DFT results

| formula | symmetry | system | functional | remark | result |
|---|---|---|---|---|---|
| a shorted capacitor of polar (Pca21) ZrO2 (001) between Ag(111) electrodes | - | 8 cation planes thick, fcc Ag strained to fit the film, abrupt single-domain model, polarization counted from cubic fluorite | RPBE on r2SCAN+rVV10 geometries | the same calculation in r2SCAN+rVV10 missed its lab check; the electrode is strained by up to 5.3%; includes any change in the interface's bonding | change in the interfacial barrier EC − EF on ferroelectric switching (P away from minus toward the electrode) 0.04 eV |
| α-gallium nitride | - | Ca_Ga-Mg_Ga associate, charge 0, spin 1, about C1 symmetry, nucleus: Ga with 4 N at 1.92 to 1.96 Å, 4.02 Å from the atom with the most spin | PBEsol on HSE06 geometries | - | ⁶⁹Ga quadrupole coupling constant 12.4 MHz; integrated spin magnetization in the atom's Voronoi volume -0.001 electrons |
| aqueous [Cu(NO3)3(H2O)]²⁻ ion | - | tetrahedral, singlet, ligand bound by 3 O; ligand, in any protonation state: nitrate | B3LYP-D4/C-PCM with 12 explicit outer waters | - | avg. d(Cu–O_ligand) 2.134 Å; ⟨r(Cu–OH2)⟩ 2.127 Å; nHB donated to outer-shell waters 2; no. of H-bonds accepted from outer H₂O 8 |
| monoclinic ZrO2 | P21/c | Mn on Zr's site, charge +2, spin 1/2, about C1 symmetry, nucleus: Zr with 7 O at 2.03 to 2.33 Å, 3.94 Å from the atom with the most spin | HSE06 | hardly checked against measurements for such a metal; the ground state is unsure; may be spin-contaminated; the isotropic part is numerically unsure by about 3 MHz; the isotropic part lacks core polarization | ⁹¹Zr principal hyperfine coupling constant of smallest magnitude -17.0 MHz; A(⁹¹Zr) principal value (middle in magnitude) -18.9 MHz; largest-magnitude principal value of the ⁹¹Zr hyperfine tensor -21.1 MHz |
| amorphous indium zinc oxide with an atomic In:Zn ratio of 1:2 | - | O atom (bonded to 4 Zn; 3.30 Å from the defect) at an O vacancy (charge +2; the missing O was bonded to 1 In and 3 Zn; nearest metals Zn at 1.8 Å, In at 2.5 Å, Zn at 2.5 Å, Zn at 2.6 Å and In at 3.3 Å) | LAK on r2SCAN geometries | such values missed their lab check; a learned potential made the glass; includes a lasting rearrangement of the glass; the sign means little, as η is near 1 | C_Q(¹⁷O) 1.78 MHz |
| intermediate 2 for H3PO4-aided hydrolysis of the Si–Ge bond of Si(OH)3–GeH3, a cluster model of SiGe, in water | - | 3 further explicit waters, etchant at 1 mol/L, associative path; at this point: with the bond broken and a new group on the center | ωB97M-V/SMD//B3LYP-D4 | - | charge of the central Si in Knizia's intrinsic atomic orbital scheme 1.95 e; IAO partial charge of the leaving germanium atom -0.34 e |
| 2×1 reconstructed Si0.5Ge0.5(100) surface, each dimer atom bearing one H, with F substituted for H at a density of 6.5 per square nanometre | - | recoil ejection of Si from the surface, kick along the outward normal to the Si atom and not to its ligands, which has 3 Si-F and 1 Si-Ge bonds to the surface or its ligands and lies 0.98 Å below the highest atom, 1.22 nm² cell at 0 K | r2SCAN | - | mean length of its Si-F bonds to the surface or its ligands (before the kick) 1.58 Å; length of its Si-Ge bond to the surface or its ligands (before the kick) 2.37 Å; mean Bader charge ⟨q_F⟩ of its bonding partners before the recoil -0.83 e |
| 4H-silicon carbide | P6_3mc | Vac_Si-O_i associate, Si(h) site, total magnetization 0 μ_B (q = 0) and 1 μ_B (q = -1) | r2SCAN | the same atoms are lower as another defect; the spin is unsure; may be a broken-symmetry spin state; other motions may carry the capture; such barriers missed their lab check, and real ones can be far lower | Marcus-theory energy barrier to electron capture, initial charge 0 0.21 eV |